Computed values

At the transition-state theory on rev-vdW-DF2 with r²SCAN+rVV10's prefactor level, an isolated Ag atom adsorbed on 1L-WSe2 at +1.5% biaxial strain (remark: the same calculation in r2SCAN+rVV10 missed its lab check on barriers; only a scale, as the barrier is under 3 kT) shows an adatom hop rate per path along the easy diffusion direction at 25 °C of 8.4e+10 s⁻¹, an adatom hop rate per path along the easy diffusion direction at 100 °C of 1.3e+11 s⁻¹, an adatom hop rate per path along the easy diffusion direction at 250 °C of 2.3e+11 s⁻¹ and an adatom hop rate per path along the easy diffusion direction at 400 °C of 3.1e+11 s⁻¹.
At the transition-state theory on r²SCAN+rVV10 level, a P adatom on Ir(100) (remark: this method missed its lab check on barriers) shows an adatom hop rate per path along the easy diffusion direction at 25 °C of 1.5e-09 s⁻¹, an adatom hop rate per path along the easy diffusion direction at 100 °C of 3.2e-05 s⁻¹, an adatom hop rate per path along the easy diffusion direction at 250 °C of 2.7 s⁻¹ and an adatom hop rate per path along the easy diffusion direction at 400 °C of 1400 s⁻¹.
According to transition-state theory on r²SCAN+rVV10, a single Co adatom on a 1-ML pseudomorphic Zn overlayer on Cu(100) (remark: not checked against measurements; the search for paths was incomplete; the adatom is metastable, as it's lower once it enters or rearranges the surface; the adatom is partly embedded, or the surface buckles under it; the added element's arrangement is assumed) has an adatom hop rate per path along the easy diffusion direction at 25 °C of 52000 s⁻¹, an adatom hop rate per path along the easy diffusion direction at 100 °C of 1.9e+06 s⁻¹, an adatom hop rate per path along the easy diffusion direction at 250 °C of 1.2e+08 s⁻¹ and an adatom hop rate per path along the easy diffusion direction at 400 °C of 1.2e+09 s⁻¹.
At the transition-state theory on PBEsol with r²SCAN+rVV10's prefactor level, a Sb adatom on Ta(110) (remark: the same calculation in r2SCAN+rVV10 missed its lab check on barriers) shows an adatom hop rate per path along the easy diffusion direction at 25 °C of 24000 s⁻¹, an adatom hop rate per path along the easy diffusion direction at 100 °C of 930000 s⁻¹, an adatom hop rate per path along the easy diffusion direction at 250 °C of 6e+07 s⁻¹ and an adatom hop rate per path along the easy diffusion direction at 400 °C of 6e+08 s⁻¹.
According to transition-state theory on r²SCAN+rVV10, a single Rh adatom on Nb(110) (remark: this method missed its lab check on barriers) has an adatom hop rate per path along the easy diffusion direction at 25 °C of 7500 s⁻¹, an adatom hop rate per path along the easy diffusion direction at 100 °C of 350000 s⁻¹, an adatom hop rate per path along the easy diffusion direction at 250 °C of 2.7e+07 s⁻¹ and an adatom hop rate per path along the easy diffusion direction at 400 °C of 3.1e+08 s⁻¹.
At the transition-state theory on r²SCAN+rVV10 with PBEsol's prefactor level, one Cu atom adsorbed on the Pt(111) slab with an applied equibiaxial tensile strain of 1.5% (remark: not checked against measurements; the slab's magnetism may be an artefact) shows an adatom hop rate per path along the easy diffusion direction at 25 °C of 9.3e+08 s⁻¹, an adatom hop rate per path along the easy diffusion direction at 100 °C of 4.6e+09 s⁻¹, an adatom hop rate per path along the easy diffusion direction at 250 °C of 2.8e+10 s⁻¹ and an adatom hop rate per path along the easy diffusion direction at 400 °C of 7.7e+10 s⁻¹.
At the transition-state theory on r²SCAN+rVV10 level, an isolated Al adatom on graphene under 3% biaxial tensile strain (remark: this method missed its lab check on barriers; only a scale, as the barrier is under 3 kT) shows an adatom hop rate per path along the easy diffusion direction at 250 °C of 2.1e+11 s⁻¹ and an adatom hop rate per path along the easy diffusion direction at 400 °C of 3.6e+11 s⁻¹.
At the transition-state theory on r²SCAN+rVV10 level, one Ru atom adsorbed on the Au(111) slab with an applied equibiaxial tensile strain of 1.5% (remark: not checked against measurements) shows an adatom hop rate per path along the easy diffusion direction at 25 °C of 4.2e+10 s⁻¹ and an adatom hop rate per path along the easy diffusion direction at 100 °C of 9.6e+10 s⁻¹.